First-principles data

Calculations on Ni5Al3 in Cmmm, orthorhombic with r2SCAN yield a shear modulus of 85.8 GPa, an elastic modulus of 223 GPa, a Poisson's ratio of 0.30, a mass density of 6.85 g/cm^3, a bulk modulus of 188 GPa and an A_U of 1.4. In the lab, it shows a Young's modulus of 196 GPa and a density of 6.7 g/cm³.

With r2SCAN+rVV10, we obtain for Cu2BeGeTe4 in I-4 an electron density-of-states effective mass of 0.34 m_e, a conduction-band effective DOS at room temperature of 5.1e+18 cm⁻³, an energy distance from the lowest conduction band to the next of 2.15 eV, a hole effective mass m_p* of 0.40 m_e, a density of states effective mass of holes of 0.85 m_e and a VB effective density of states at room temperature of 2e+19 cm⁻³.